compound, space group, theory, result
monoclinic TiSnS2Se2, "C2/m, no. 12", DFT (LDA), electronic DOS in a window of about ±0.2 eV centered on the Fermi energy 0.271 states/eV per atom
tetragonal AgNi6Au, "P4/mmm, no. 123", DFT (LDA), electronic DOS in a window of about ±0.2 eV centered on the Fermi energy 1.642 states/eV per atom; spin polarization near the Fermi level -72.07 %; highest spin moment of any atom 0.513 μ_B